{"formula": "the reaction PO* → O* + P* on Si-terminated NbSi2(10-12)", "xc": "r2SCAN+rVV10//rev-vdW-DF2", "remark": "not checked against measurements; the surface itself rearranges", "reaction energy relative to isolated adsorbed species, without coadsorbate interactions [eV]": -1.72}
{"formula": "the aqueous conversion of [MoO2(PO4)(OH)(H2O)]²⁻ (distorted octahedral, singlet, ligand bound by 2 phosphoryl O) to [MoO3(HPO4)(H2O)]²⁻ (octahedral, singlet, ligand bound by 2 phosphoryl O, protonated at phosphoryl O)", "case": "balanced by liquid water; ligand, in any protonation state: phosphate", "xc": "r2SCAN-D4/SMD//B3LYP-D4 with no outer waters", "remark": "not checked against measurements", "standard Gibbs energy change at 25 °C [kJ/mol]": 4.0}
{"formula": "dried a-SiO2 with strained, exposed Si atoms and 1.4 free OH groups per nm²", "case": "C atom (bonded to 2 H and 2 C) of intact adsorbed Si(nPr)(OMe)3, surface concentration Γ = 0.69 nm⁻²", "xc": "PBEsol ΔSCF on r2SCAN+rVV10 geometries", "remark": "its lab check passed, but had no case like this; one small patch, and a learned potential made the glass; the surface is metastable, as it has a lower form", "C 1s XPS peak position on a binding-energy scale zeroed at the adsorbate-free surface's vacuum level and calibrated with one measured line [eV]": 291.29}
{"formula": "amorphous In-Ga-Zn oxide (In:Ga:Zn = 5:1:3)", "case": "Zn atom (bonded to 4 O; 2.89 Å from the defect) at interstitial H (charge -1; as a hydroxyl; nearest metals Zn at 2.4 Å, In at 2.6 Å, Zn at 2.6 Å, In at 2.7 Å and Zn at 2.9 Å)", "xc": "r2SCAN", "remark": "not checked against measurements; a learned potential made the glass; it may ionize in a larger cell; metals trap two of the electrons, and in HSE06 such forms are almost never as stable as charge +1; includes a lasting rearrangement of the glass; without the cell's charged background, about 0.2 eV higher per unit of positive charge; with the core hole its sign may differ", "Zn 1s binding energy shift in the initial-state approximation, relative to the Zn mean in the pristine film [eV]": -0.03, "initial-state Zn 1s core-level binding energy shift relative to the same atom in the defect-free structure [eV]": 0.11}